Computed values

Calculations on Li4CrPu3S8 (space group R-3m) with r²SCAN yield an electron mass (in the ab plane) of 1.5 m_e and an electron mass (along c) of 2.1 m_e.

Calculations on orthorhombic cesium tetrabromoaluminate (CsAlBr4) (space group Pnma) with r²SCAN+rVV10 yield an electron mass (along b) of 0.35 m_e, an electron mass (along c) of 0.41 m_e and an electron mass (along a) of 0.43 m_e.

With r²SCAN, we obtain for triclinic sodium peroxydisulfate (Na2S2O8) (space group P-1) an electron mass (at 15° from c) of 6.5 m_e and an electron mass (at 8° from b) of 24 m_e.

With r²SCAN, we obtain for monoclinic Y2IrO6 (space group P21/c) an electron mass (at 3° from a) of 1.5 m_e, an electron mass (along b) of 7.3 m_e and an electron mass (at 3° from the normal to the ab plane) of 9.4 m_e.

With r²SCAN+rVV10, we obtain for hexagonal RbSnP (space group P63mc) an electron mass (in the ab plane) of 0.17 m_e and an electron mass (along c) of 0.25 m_e.

With r²SCAN+rVV10, we obtain for C15H14N2O2S (space group P-1) an electron mass (along a) of 4.4 m_e and an electron mass (along b) of 30 m_e.

With r²SCAN+U, we obtain for hexagonal cuprous chromite (CuCrO2) (space group P63/mmc) an electron mass (in the ab plane) of 1.2 m_e and an electron mass (along c) of 1.1 m_e.

With r²SCAN+rVV10, we obtain for AgCrP2Se6 (space group C2) an electron mass (along b) of 1.6 m_e, an electron mass (at 9° from the normal to the ab plane) of 2.0 m_e and an electron mass (at 9° from a) of 5.7 m_e.

Calculations on monoclinic YW2MoO8 (space group P2/c) with r²SCAN+U yield an electron mass (along b) of 2.7 m_e and an electron mass (at 27° from [101]) of 4.3 m_e.

With r²SCAN+rVV10, we obtain for NaTl2ScCl6 (space group P21/c) an electron mass (at 8° from c) of 3.4 m_e, an electron mass (along b) of 4.2 m_e and an electron mass (at 8° from the normal to the bc plane) of 7.1 m_e.

With r²SCAN+U+rVV10, we obtain for hexagonal (NH4)2MnF6 (space group P63mc) an electron mass (in the ab plane) of 6.8 m_e.

With r²SCAN+rVV10, we obtain for monoclinic Tl2PbGeS4 (space group P21/c) an electron mass (at 4° from a) of 0.48 m_e, an electron mass (along b) of 0.57 m_e and an electron mass (at 4° from the normal to the ab plane) of 0.91 m_e.

With r²SCAN+rVV10, we obtain for orthorhombic C12H8N2O6S (space group Pmn21) an electron mass (along c) of 2.3 m_e and an electron mass (along b) of 3.8 m_e.

With r²SCAN+rVV10, we obtain for triclinic C14H14O6 (space group P-1) an electron mass (at 14° from the normal to the bc plane) of 16 m_e.

Calculations on monoclinic digallium tritelluride (Ga2Te3) (space group C2/m) with r²SCAN+rVV10 yield an electron mass (along b) of 0.11 m_e, an electron mass (along c) of 0.28 m_e and an electron mass (normal to the bc plane) of 4.2 m_e. Experiment gives Ga2Te3 (α, cubic, F-43m) an electron mass of 0.39 m_e.

With r²SCAN+rVV10, we obtain for triclinic C7H8N2O8 (space group P-1) an electron mass (at 7° from b) of 2.6 m_e and an electron mass (at 7° from the normal to the bc plane) of 14 m_e.

With r²SCAN+rVV10, we obtain for Rb2NaIn3Br6 (space group C2/m) an electron mass (at 4° from a) of 0.39 m_e, an electron mass (along b) of 0.42 m_e and an electron mass (at 4° from the normal to the ab plane) of 0.68 m_e.

Calculations on triclinic C6H12N4OS (space group P-1) with r²SCAN+rVV10 yield an electron mass (at 10° from c) of 3.0 m_e, an electron mass (at 11° from the normal to the bc plane) of 8.1 m_e and an electron mass (at 9° from the normal to the ac plane) of 30 m_e.

Calculations on monoclinic C12H8Br2S (space group Pc) with r²SCAN+rVV10 yield an electron mass (along b) of 4.2 m_e, an electron mass (along c) of 4.7 m_e and an electron mass (normal to the bc plane) of 41 m_e.

With r²SCAN+rVV10, we obtain for Ba2Ca2Bi3 (space group C2/m) an electron mass (at 11° from the normal to the bc plane) of 0.42 m_e, an electron mass (along b) of 0.64 m_e and an electron mass (at 11° from c) of 4.7 m_e.

Calculations on tetragonal Fr2NaNiF6 (space group I4/mmm) with r²SCAN+U yield an electron mass (in the ab plane) of 6.6 m_e.

With r²SCAN+rVV10, we obtain for Cd2PAt (space group I-42d) an electron mass (in the ab plane) of 0.10 m_e and an electron mass (along c) of 0.12 m_e.

With r²SCAN+U, we obtain for MnGaO3 (space group Cmcm) an electron mass (along a) of 0.84 m_e, an electron mass (along c) of 1.4 m_e and an electron mass (along b) of 7.2 m_e.

Calculations on orthorhombic NaPuO3 (space group Pnma) with r²SCAN yield an electron mass (along c) of 2.3 m_e, an electron mass (along b) of 2.5 m_e and an electron mass (along a) of 3.0 m_e.